Q: What does scalar-relativistic r²SCAN give for an isolated pair of neutral V and Cs atoms (lowest electronic state found)?
A: The E(next) − E(lowest) for the electron configurations found at R = 2.6 Å is 0.24 eV and the E(next) − E(lowest) for the electron configurations found at R = 2.8 Å is 0.02 eV.

Task: estimate the scalar-relativistic r²SCAN result for an isolated system of one neutral helium atom and one neutral iridium atom (energetically lowest electronic state obtained).
Answer: E(next) − E(lowest) for the electron configurations found at R = 1.4 Å 0.95 eV, E(next) − E(lowest) for the electron configurations found at R = 1.5 Å 0.50 eV, E(next) − E(lowest) for the electron configurations found at R = 1.6 Å 0.13 eV, E(next) − E(lowest) for the electron configurations found at R = 1.8 Å 0.10 eV, E(next) − E(lowest) for the electron configurations found at R = 2 Å 0.03 eV and E(next) − E(lowest) for the electron configurations found at R = 2.4 Å 0.02 eV

Q: What does scalar-relativistic r²SCAN give for an isolated system of one neutral sodium atom and one neutral molybdenum atom (energetically lowest electronic state obtained)?
A: The E(next) − E(lowest) for the electron configurations found at R = 0.7 Å is 0.64 eV, the E(next) − E(lowest) for the electron configurations found at R = 0.8 Å is 0.32 eV, the E(next) − E(lowest) for the electron configurations found at R = 0.9 Å is 0.41 eV, the E(next) − E(lowest) for the electron configurations found at R = 1 Å is 0.69 eV, the E(next) − E(lowest) for the electron configurations found at R = 1.1 Å is 0.81 eV and the E(next) − E(lowest) for the electron configurations found at R = 1.2 Å is 0.89 eV.

Task: estimate the scalar-relativistic r²SCAN result for an isolated system of one neutral sodium atom and one neutral rhodium atom (energetically lowest electronic state obtained).
Answer: E(next) − E(lowest) for the electron configurations found at R = 2.2 Å 0.22 eV and E(next) − E(lowest) for the electron configurations found at R = 2.4 Å 0.17 eV

Q: What does scalar-relativistic r²SCAN give for an isolated pair of neutral Al and Sr atoms (lowest electronic state found)?
A: The E(next) − E(lowest) for the electron configurations found at R = 0.6 Å is 0.37 eV, the E(next) − E(lowest) for the electron configurations found at R = 0.7 Å is 0.44 eV, the E(next) − E(lowest) for the electron configurations found at R = 0.8 Å is 0.20 eV, the E(next) − E(lowest) for the electron configurations found at R = 0.9 Å is 0.54 eV, the E(next) − E(lowest) for the electron configurations found at R = 1 Å is 0.47 eV and the E(next) − E(lowest) for the electron configurations found at R = 1.1 Å is 0.45 eV.

Q: What does scalar-relativistic r²SCAN give for an isolated pair of neutral Ne and Cu atoms (lowest electronic state found)?
A: The E(next) − E(lowest) for the electron configurations found at R = 0.15 Å is 0.87 eV, the E(next) − E(lowest) for the electron configurations found at R = 0.7 Å is 0.40 eV, the E(next) − E(lowest) for the electron configurations found at R = 0.8 Å is 0.07 eV and the E(next) − E(lowest) for the electron configurations found at R = 0.9 Å is 0.70 eV.

Q: What does scalar-relativistic r²SCAN give for an isolated system of one neutral copper atom and one neutral bromine atom (energetically lowest electronic state obtained)?
A: The E(next) − E(lowest) for the electron configurations found at R = 0.3 Å is 0.82 eV, the E(next) − E(lowest) for the electron configurations found at R = 0.4 Å is 0.67 eV, the E(next) − E(lowest) for the electron configurations found at R = 0.45 Å is 0.24 eV, the E(next) − E(lowest) for the electron configurations found at R = 0.5 Å is 0.44 eV and the E(next) − E(lowest) for the electron configurations found at R = 0.6 Å is 0.62 eV.

Task: estimate the scalar-relativistic r²SCAN result for an isolated system of one neutral vanadium atom and one neutral zinc atom (energetically lowest electronic state obtained).
Answer: E(next) − E(lowest) for the electron configurations found at R = 0.3 Å 0.87 eV, E(next) − E(lowest) for the electron configurations found at R = 0.45 Å 0.59 eV, E(next) − E(lowest) for the electron configurations found at R = 0.5 Å 0.27 eV, E(next) − E(lowest) for the electron configurations found at R = 0.6 Å 0.20 eV, E(next) − E(lowest) for the electron configurations found at R = 0.8 Å 0.43 eV and E(next) − E(lowest) for the electron configurations found at R = 0.9 Å 0.43 eV

Task: estimate the scalar-relativistic r²SCAN result for an isolated system of one neutral indium atom and one neutral antimony atom (energetically lowest electronic state obtained).
Answer: E(next) − E(lowest) for the electron configurations found at R = 2 Å 0.45 eV, E(next) − E(lowest) for the electron configurations found at R = 2.2 Å 0.16 eV, E(next) − E(lowest) for the electron configurations found at R = 2.4 Å 0.61 eV and E(next) − E(lowest) for the electron configurations found at R = 2.6 Å 0.18 eV

Q: What does scalar-relativistic r²SCAN give for an isolated system of one neutral palladium atom and one neutral osmium atom (energetically lowest electronic state obtained)?
A: The E(next) − E(lowest) for the electron configurations found at R = 1.5 Å is 0.44 eV, the E(next) − E(lowest) for the electron configurations found at R = 1.6 Å is 0.05 eV, the E(next) − E(lowest) for the electron configurations found at R = 1.8 Å is 0.71 eV, the E(next) − E(lowest) for the electron configurations found at R = 2 Å is 0.70 eV and the E(next) − E(lowest) for the electron configurations found at R = 2.2 Å is 0.46 eV.

Task: estimate the scalar-relativistic r²SCAN result for an isolated pair of neutral Sc and Ni atoms (lowest electronic state found).
Answer: E(next) − E(lowest) for the electron configurations found at R = 1 Å 0.53 eV, E(next) − E(lowest) for the electron configurations found at R = 1.1 Å 0.37 eV, E(next) − E(lowest) for the electron configurations found at R = 1.2 Å 0.21 eV, E(next) − E(lowest) for the electron configurations found at R = 1.3 Å 0.06 eV, E(next) − E(lowest) for the electron configurations found at R = 1.4 Å 0.08 eV and E(next) − E(lowest) for the electron configurations found at R = 1.5 Å 0.22 eV

Task: estimate the scalar-relativistic r²SCAN result for an isolated system of one neutral copper atom and one neutral osmium atom (energetically lowest electronic state obtained).
Answer: E(next) − E(lowest) for the electron configurations found at R = 0.6 Å 0.46 eV, E(next) − E(lowest) for the electron configurations found at R = 0.7 Å 0.09 eV, E(next) − E(lowest) for the electron configurations found at R = 0.8 Å 0.04 eV, E(next) − E(lowest) for the electron configurations found at R = 0.9 Å 0.14 eV, E(next) − E(lowest) for the electron configurations found at R = 1 Å 0.17 eV and E(next) − E(lowest) for the electron configurations found at R = 1.1 Å 0.10 eV

Task: estimate the scalar-relativistic r²SCAN result for an isolated system of one neutral indium atom and one neutral tungsten atom (energetically lowest electronic state obtained).
Answer: E(next) − E(lowest) for the electron configurations found at R = 1.8 Å 0.21 eV, E(next) − E(lowest) for the electron configurations found at R = 2 Å 0.49 eV, E(next) − E(lowest) for the electron configurations found at R = 2.2 Å 0.23 eV, E(next) − E(lowest) for the electron configurations found at R = 2.4 Å 0.19 eV and E(next) − E(lowest) for the electron configurations found at R = 2.6 Å 0.47 eV

Task: estimate the scalar-relativistic r²SCAN result for an isolated pair of neutral Mn and As atoms (lowest electronic state found).
Answer: E(next) − E(lowest) for the electron configurations found at R = 1.2 Å 0.17 eV, E(next) − E(lowest) for the electron configurations found at R = 1.3 Å 0.04 eV, E(next) − E(lowest) for the electron configurations found at R = 1.4 Å 0.01 eV, E(next) − E(lowest) for the electron configurations found at R = 1.5 Å 0.04 eV, E(next) − E(lowest) for the electron configurations found at R = 1.6 Å 0.15 eV and E(next) − E(lowest) for the electron configurations found at R = 1.8 Å 0.41 eV

Q: What does scalar-relativistic r²SCAN give for an isolated system of one neutral titanium atom and one neutral iridium atom (energetically lowest electronic state obtained)?
A: The E(next) − E(lowest) for the electron configurations found at R = 0.35 Å is 0.02 eV, the E(next) − E(lowest) for the electron configurations found at R = 0.45 Å is 0.13 eV, the E(next) − E(lowest) for the electron configurations found at R = 0.5 Å is 0.12 eV, the E(next) − E(lowest) for the electron configurations found at R = 0.7 Å is 0.92 eV, the E(next) − E(lowest) for the electron configurations found at R = 0.8 Å is 0.87 eV and the E(next) − E(lowest) for the electron configurations found at R = 0.9 Å is 0.85 eV.

Q: What does scalar-relativistic r²SCAN give for an isolated pair of neutral Zr and Nb atoms (lowest electronic state found)?
A: The E(next) − E(lowest) for the electron configurations found at R = 1.8 Å is 0.48 eV and the E(next) − E(lowest) for the electron configurations found at R = 2 Å is 0.42 eV.